Compound	Space group	Method	avg. 1NN shell distance (Ge site) [Å]
Ge2OF5	#12	DFT-PBEsol	1.997